Computed values

Si2GeO6 (space group C222, No. 21), biaxially strained by -2% in the (010) plane / PBE+D3(BJ) (remark: doubtful) / hole eff. mass (directional harmonic avg.) 2.838 m_e
cubic Mn3Ga (space group Fm-3m, No. 225), uniaxial strain ∥ [110]: +4.5% / r2SCAN / magnetic moment per atom 0.29 Bohr magnetons per atom; vs measured: Mn3Ga (cubic D0_3, Fm-3m): saturation moment per atom = 0.133 μB (film, 300 K, on V-buffered MgO, possible atomic disorder)
GeSi3O8 (space group Immm), at 4 GPa / MACE-MPA-0 (machine-learned potential) / min. optical phonon freq. at Γ (imag. as negative) 211.3 cm^-1
In2GaSb3 (space group Imm2, No. 44) / PBE+D4 / calculated band gap 0.00 eV
Sn2SSe (space group Pmn21, No. 31), at 1.5 gigapascals / rVV10 / min. optical phonon freq. at Γ (imag. as negative) 33.71 cm^-1
HfSnO4 (space group Cmmm, No. 65), uniaxial strain ∥ [001]: +2.4%, transverse dimensions constant / PBEsol (remark: without LO-TO splitting) / maximum zone-center phonon frequency (no LO-TO splitting) 736 cm^-1
romarchite (tin monoxide), biaxially strained by -1.6% in the (001) plane / PBE+D3(BJ) / D(E) averaged from about 0.2 eV below to about 0.2 eV above E_F 0.059 states/eV per atom / E_strained − E_unstrained 5.234 meV atom⁻¹ / average in-plane normal stress (+ tensile, − compressive) -2.807 GPa
AlB3N4 (space group P-6m2, No. 187), at 4 gigapascals / HSE06 / calculated band gap 3.40 eV
AuCu6 (space group R-3m, No. 166), uniaxial strain ∥ [0001]: -1% / PBEsol / D(E) averaged from about 0.2 eV below to about 0.2 eV above E_F 0.302 states/eV per atom / E_strained − E_unstrained 0.808 meV atom⁻¹
MoTi3Nb2N6 (space group P4/mmm) / PET-OMat-S (machine-learned potential) / C44 19.25 GPa / ν (Hill average) 0.382
MnCuAlSn (space group P4mm, No. 99), biaxially strained by +2.4% in the (001) plane / PBEsol / D(E) averaged from about 0.4 eV below to about 0.4 eV above E_F 0.659 states/eV per atom / largest local spin magnetic moment μ_spin 2.377 μ_B / E_strained − E_unstrained 5.391 meV atom⁻¹ / average in-plane normal stress (+ tensile, − compressive) 1.156 GPa
AlB2-type hafnium diboride (space group P6/mmm, No. 191), uniaxial strain ∥ [0001]: +0.8% / LDA / calculated band gap 0.00 eV; vs measured: unstrained HfB2 (P6/mmm): band gap = 0 eV (a metal, no gap)
Y6GaAlC2 (space group P4/mmm, No. 123) / PET-OMat-S (machine-learned potential) / C44 59.66 GPa
Sr4IBr7 (space group Cm) / TPSS (remark: doubtful) / hole eff. mass (directional harmonic avg.) 2.297 m_e
ScNbSn4 (space group F222, No. 22), biaxially strained by +3% in the (010) plane / PBEsol / a-axis length 5.700 Å / b-axis length 9.310 Å / unit-cell parameter c 10.06 Å / mass density 7.619 g cm⁻³ / ⟨d_NN⟩ 2.984 Å / d_min(Sc–first shell) 2.980 Å
zirconium silicate (space group Cmmm, No. 65), at 3 gigapascals / rigid-ion Morse (force field) / min. optical phonon freq. at Γ (imag. as negative) -257.2 cm^-1